{"formula": "Mg2HfZrO6", "sg": "R3", "case": "(0001) surface", "xc": "r²SCAN", "surface energy σ [J/m2]": 1.1}
{"formula": "(001) Co2Pd4P surface", "sg": "P4/mmm", "xc": "r²SCAN", "surface energy σ [J/m2]": 1.4}
{"formula": "ZrFeSi", "sg": "P-62m", "case": "double counting: fixed, bands: pbesol, kelvin: 600", "xc": "PBEsol+DMFT at 600 K with a fixed double counting, paramagnetic", "DMFT spectral gap in the paramagnetic state [eV]": 0.0, "m*/m_band (DMFT)": 2.30, "DMFT-calculated electronic heat capacity coefficient per f.u. [mJ/(mol K²)]": 11.9, "largest screened local moment along one axis from paramagnetic DMFT [μ_B]": 0.93, "largest single-axis instantaneous local moment from dynamical mean-field theory [μ_B]": 1.95}
{"formula": "La5CeTh9", "sg": "P3m1", "xc": "r2SCAN+rVV10", "total magnetic moment per atom [Bohr magnetons per atom]": 0.0}
{"formula": "NbCo2As3", "sg": "P-6m2", "xc": "r2SCAN+rVV10", "remark": "the magnetic order is undecided", "largest site-resolved magnetic moment [μ_B]": 0.31, "μ_0M_s [T]": 0.00, "Fermi-level spin polarization magnitude [%]": 0.00, "FM stabilisation energy against the most favourable competing order [meV per magnetic atom]": -1}
{"formula": "monoclinic lutetium nickelate", "xc": "r2SCAN+U", "modulus of elasticity in shear [GPa]": 92, "E-modulus [GPa]": 239}
{"formula": "LaMoN3", "sg": "Pna2_1", "xc": "r²SCAN", "total magnetic moment per atom [Bohr magnetons per atom]": 0.0}
{"formula": "Ba3HfO5", "sg": "P4/nmm", "xc": "r²SCAN", "average volume per atom [Å^3/atom]": 21}
{"formula": "Mo3Al2C", "sg": "P4132", "xc": "r2SCAN+DMFT at 600 K with a fixed double counting", "DMFT magnetic-ion character of the band-edge states (lesser of the two edge values, 0 if there is no gap or a broad band defines it) [%]": 0.00}
{"formula": "ZrFe5Ge", "sg": "Pmn2_1", "xc": "r²SCAN", "density ρ [g/cm^3]": 7.48, "decomposition energy ΔE_d (compound minus competing phases) [meV/atom]": 184, "cohesive energy (E_coh) [eV atom⁻¹]": 4.78, "DOS at the Fermi level [per eV per atom]": 0.64}
{"formula": "YSc2Ge", "sg": "I4/mcm", "xc": "r²SCAN", "largest site-resolved magnetic moment [μ_B]": 0.66, "μ_0M_s [T]": 0.33, "Fermi-level spin polarization magnitude [%]": 71, "FM stabilisation energy against the most favourable competing order [meV per magnetic atom]": 36}
{"formula": "Gd4MgMnCr2O12", "sg": "P-1", "xc": "r2SCAN+U", "formation enthalpy [eV atom⁻¹]": -3.1}
{"formula": "V9Si8O23F4", "sg": "P-1", "xc": "r2SCAN+rVV10", "formation enthalpy [eV atom⁻¹]": -2.8}
{"formula": "Ca3Co5AlSi6", "sg": "Pmm2", "xc": "r²SCAN", "remark": "the magnetic order is undecided", "total magnetic moment per atom [Bohr magnetons per atom]": 0.0}
{"formula": "Zr3TaTc4C4", "sg": "Pma2", "xc": "GGA-PBEsol", "total magnetic moment per atom [Bohr magnetons per atom]": 0.0}
{"formula": "Nb2Tc", "sg": "I4/mmm", "case": "compare: elements", "xc": "LDA", "volume V calculated within the local density approximation (LDA) [Å^3/atom]": 16.00, "energy of formation ΔE_f (DFT-LDA) [eV atom⁻¹]": -0.250}